DFT results

## CoSi₂ [Fm3̄m], additional atom of silver, having taken the site of one Co, which it pushed off
RPBE + defect scattering theory results
remark: not checked against measurements; less reliable, as a host atom has left its site
residual resistivity increase per at.% of defects, dilute limit: 16.3 μΩ cm per at.%